DFT-PBEsol gives hexagonal CaFeRuNi3 (P6/mmm) (superlattice with a 1 + 1 repeat) a density of states within about 0.4 eV of the Fermi level of 1.137 states/eV per atom, a spin polarisation near the Fermi level of -37.71 % and a largest spin moment on one atom of 2.673 μB.

DFT (r2SCAN) predicts that orthorhombic VNi3 (Pmmn) has a density of 8.657 g/cm³, a mean distance to the nearest neighbour of 2.460 Å, a lattice constant a of 4.071 Å, a lattice constant b of 4.925 Å, a lattice constant c of 4.343 Å and a mean distance from V to its 12 nearest neighbours of 2.491 Å.

r2SCAN-L predicts that Fe2Co2PtNi (P6mm) (1 + 1 superlattice) has a density of states within about 0.4 eV of the Fermi level of 0.828 states/eV per atom, a spin polarisation near the Fermi level of -36.86 % and a largest spin moment on one atom of 2.516 μB.

r2SCAN+rVV10 predicts that a two-dimensional crystal of CrSCl (chromium thiochloride) (bilayer, 180° twist, Cl on top of Cr) has a lattice constant a of 3.420 Å, a mean distance to the nearest neighbour of 2.379 Å, a height between the outermost atoms of 8.636 Å and a spacing of the two layers' centres of 5.901 Å.

WC predicts that cubic TiRhNi4 (F-43m) has a formation energy of -0.28 eV per atom.

WC gives C14 Nb2Co3Si (remark: doubtful: it includes the strain energy of another functional's geometry) a formation energy of -0.51 eV per atom.

DFT (r2SCAN) predicts that Mn2FeIr2CoAlGa (P-4m2) (2 + 2 superlattice) has a density of 11.10 g/cm³, a mean distance from Ga to its 8 nearest neighbours of 2.585 Å and a mean distance from Al to its 8 nearest neighbours of 2.575 Å.

HSE06+D3 gives a sheet of Ca2In2S5 (two layers, parallel, S over In) an electron affinity of 4.42 eV.

mBEEF predicts that tetragonal Ta2Rh2CuAu (P4mm) (superlattice with a 1 + 1 repeat) (remark: doubtful: it includes the strain energy of another functional's geometry) has a formation energy of -0.36 eV per atom.

BEEF-vdW predicts that hexagonal Ti6AlSn (P-6m2) (superlattice with a 1 + 1 repeat) (remark: doubtful: it includes the strain energy of another functional's geometry) has a formation energy of -0.27 eV per atom.

PBEsol+DMFT predicts that tetragonal Co4Al3Si (P4/mmm) has a largest lasting moment of a d shell in the paramagnet of 0.254 μB, a largest instantaneous moment of a d shell of 1.327 μB and a mass enhancement of the quasiparticles of 1.501.

DFT-PBEsol gives hexagonal ordered IrSn0.5Ge0.5 (P-6m2) (superlattice with a 3 + 3 repeat) a formation energy of -0.21 eV per atom.